Simulation summary

* molecular N2 at an interstitial site in a-InGaZnO4 generated with a cooling rate of 3 K/ps, mean over near-void sites: r²SCAN (remark: a learned potential made the glass; not checked against measurements; a lower hop is often missed; one hop doesn't show how mobile it is) barrier height of the easiest single hop of N2 to a new site, charge state 0 1.69 eV
* single O2 molecule in an interstitial position in amorphous 1:1 Ga-Zn oxide, mean over near-void sites: r²SCAN (remark: a learned potential made the glass; not checked against measurements; it may sooner change its charge at most sites; a lower hop is often missed; one hop doesn't show how mobile it is) barrier height of the easiest single hop of O2 to a new site, charge state 0 1.20 eV
* O-site F in amorphous In-Ga mixed oxide ([In]:[Ga] = 3:1), averaged across sites: DD-PBE0 (remark: a learned potential made the glass; not checked against measurements; a lower hop is often missed; one hop doesn't show how mobile it is) minimum F jump barrier, charge state +1 1.74 eV
* H interstitial in amorphous SnO2, averaged across sites: HSE06 (relaxed in HSE06) (remark: a learned potential made the glass; not checked against measurements) Ea,min (single proton hop to another O, q = +1) 0.61 eV
* single O2 molecule in an interstitial position in amorphous 5:1 Ga-Zn oxide, mean over near-void sites: HISS (remark: a learned potential made the glass; not checked against measurements; it may sooner change its charge at most sites; a lower hop is often missed; one hop doesn't show how mobile it is) barrier height of the easiest single hop of O2 to a new site, charge state 0 1.98 eV